DFT results

With ωB97X-D3(BJ), we obtain for gaseous SbCl2(OtBu)⁻ (doublet, anion of: (tert-butoxo)dichloroantimony) a centre-to-ligand Sb–Cl distance of 2.608 Å, a Sb–O separation of 1.953 Å, a Cl–Sb–Cl valence angle of 164 deg and a θ_Cl-Sb-O of 89 deg.